DFT results

[HSE06] Bi3Mn2, (0001)-cut slab, with a thickness of about 9 Å: magnetic moment per atom = 1.58 μB per atom
[HSE06] CuIrBa2O6 [I4/m] (remark: doubtful): magnetic moment per atom = 0.20 μB per atom